Crystal  Symmetry  System  measured  Functional  Remark  Result
Pb2S4SnZn  Pm  -  -  PET-OMat-S (machine-learned potential)  -  cell volume per atom 29.5 Å³ per atom
C2H3AuClN  P21/m  -  -  HSE06+D3(BJ)  -  absorption edge at α = 10 μm⁻¹ 4.721 eV; R(589 nm) 9.856 %; n(589 nm) 1.915; extinction coefficient at 589 nm 0.000; n(193 nm) 1.830; extinction coefficient at 193 nm 0.919
AlNi6Te2  I4mm  -  -  PET-OMat-S (machine-learned potential)  -  elastic stiffness constant C44 56.66 GPa; isotropic Poisson ratio (VRH) 0.321; vL (polycrystal) 4.727 km s⁻¹; polycrystalline shear wave velocity 2.427 km s⁻¹; θD from the mean sound velocity 331.2 K
FeSbO4  I41md  -  -  DFT-LDA  -  magnetization M 0.00 Bohr magnetons per atom
CoCuNi2Pd4  P4mm  -1% (001) biaxial strain  -  HSE06 hybrid DFT  doubtful: it relaxed to a cell whose proportions differ from the given one's by over 8%  N(E) within ~0.2 eV of EF 0.434 states/eV per atom; spin polarization ratio near the Fermi energy -56.84 %; largest single-site spin moment (m_max) 2.299 Bohr magnetons; strain-induced change in total energy 0.015 meV/atom; average in-plane stress (tensile positive) 0.051 GPa
MgOS  Imm2  -  -  HSE06 hybrid DFT  -  cell volume per atom 14.6 Å³ per atom
Ba2PdS  R-3m  -  -  TASK  -  calculated VBM–CBM gap 1.77 eV
RhZn2Ga  P21/m  -  -  PET-MAD-S 1.6 (machine-learned potential)  -  cell volume per atom 14.0 Å³ per atom
CoOsZr2  R-3m  +3% (110) biaxial strain  -  HSE06 hybrid DFT  not the ground state  N(E) within ~0.4 eV of EF 0.416 states/eV per atom; largest single-site spin moment (m_max) 1.907 Bohr magnetons; strain-induced change in total energy 26.82 meV/atom; average in-plane stress (tensile positive) 7.808 GPa
AcAgBi2Li2  P-3m1  -  -  HSE06 hybrid DFT  -  calculated Eg^dir 0.936 eV
C2N2S2Zn  C2/m  at 0.5 GPa  -  r²SCAN+D3(BJ)  -  cell volume per atom 16.1 Å³ per atom
Pb6Si5Sn3  R3m  -  -  r2SCAN meta-GGA  -  density ρ 6.490 g/cm3; mean nearest-neighbor separation 2.659 Å; lattice parameter a 4.432 Å; unit-cell parameter c 78.49 Å; ⟨d⟩ from the Pb site to its 4 NNs 2.835 Å
Fe7Ni  I4/mmm  -  -  r2SCAN meta-GGA  -  magnetization M 2.48 Bohr magnetons per atom
Na2Ta2Se3S  P3m1  -  -  MGGAC  -  calculated VBM–CBM gap 0.81 eV
Co3Ge3NiSi  R3  -2.4% (10-10) biaxial strain  -  r2SCAN meta-GGA  -  cell volume per atom 11.4 Å³ per atom
Rh3Tl4  R-3m  -  -  PET-OMat-S (machine-learned potential)  -  cell volume per atom 20.5 Å³ per atom
Co2CuMg2O5  Amm2  -  -  DFT (PBEsol)  doubtful: it relaxed to a cell whose proportions differ from the given one's by over 8%  N(E) within ~0.2 eV of EF 0.654 states/eV per atom; spin polarization ratio near the Fermi energy -64.62 %; largest single-site spin moment (m_max) 1.543 Bohr magnetons
CsI5Mg2  C2  -  -  DFT (PBEsol)  -  cell volume per atom 43.1 Å³ per atom
Rh2O3(II)-type Fe2O3  Pbcn  -2.25% biaxial strain in the (100) plane  unstrained Fe2O3 (α, R-3c): ordered moment = 4.9 μB (for Fe, 4.2 K)  DFT (PBEsol)  -  N(E) within ~0.4 eV of EF 0.761 states/eV per atom; spin polarization ratio near the Fermi energy -77.38 %; largest single-site spin moment (m_max) 0.936 Bohr magnetons
AlBN2  Pmm2  at 6 GPa  -  r²SCAN+rVV10  -  largest Al–ligand distance in the first coordination shell 1.804 Å; ΔV/V -10.41 %
Au4GaY  Cmmm  -  -  HSE06 hybrid DFT  -  N(E) within ~0.2 eV of EF 0.322 states/eV per atom
Ga2TeSe  P63mc  +1.6% biaxial strain in the (0001) plane  -  rev-vdW-DF2  without LO-TO splitting  top zone-centre optical mode 277 cm-1
Mn2Fe3Co5  P4/mmm  -  -  BLYP  -  magnetization M 0.79 Bohr magnetons per atom
BrCdClFK  Cm  -  -  PET-MAD-S 1.6 (machine-learned potential)  -  formation energy per atom -2.01 eV/atom